When Au₂GeSe₃ [Cmc2₁] (+0.75% biaxial strain in the (100) plane) is calculated with mBJ, the calculated minimum vertical band gap is 1.437 eV.

We ran HSE06 hybrid DFT on C₂Mg [P4₂/mnm] and found that its calculated minimum vertical band gap is 3.938 eV.

We ran r2SCAN meta-GGA on Hg₂PbTe₃ [Cmc2₁] and found that its calculated minimum vertical band gap is 1.361 eV.

We ran B3PW91 on BiO₂SbSe [Cmmm] (-2.25% biaxial strain in the (001) plane, other dimensions held) and found that its calculated minimum vertical band gap is 2.034 eV.

When S₂Sn [R3̄m] (at 3 GPa) is calculated with TASK, the calculated minimum vertical band gap is 2.394 eV. In the lab, S2Sn (CdI2 type (C6), P-3m1) at ambient pressure shows a smallest direct gap of 2.88 eV (direct transition, optical absorption).

When I₆Na₂RbTl₃ [C2/m] is calculated with DFT (PBEsol), the calculated minimum vertical band gap is 2.602 eV.

When AlAu₂InS₄ [P222₁] is calculated with r2SCAN meta-GGA, the calculated minimum vertical band gap is 1.143 eV.

When MgPb₃S₄ [P4/mmm] (+3% biaxial strain in the (001) plane, other dimensions held) is calculated with SCAN0, the calculated minimum vertical band gap is 1.863 eV.